DFT results

r2SCAN run on Ag2HgZnF4 (space group I-42m, tetragonal) finished: theoretical density = 6.64 g/cc, decomposition energy (negative if stable) = 188 meV per atom, cohesive energy of the solid = 2.82 eV atom⁻¹